Computed values

Calculations on a Pb_Sn center in δ-AuSn (1 out of 16) with DFT-r2SCAN (remark: doubtful) yield a density of states N(E) averaged over approximately EF ± 0.4 eV of 0.306 states/eV per atom.
With DFT-PBE, we obtain for an Au_Ni center (16-fold site) in AuBe5-type HfNi5 (1 out of 20) (remark: doubtful) a density of states N(E) averaged over approximately EF ± 0.4 eV of 0.986 states/eV per atom.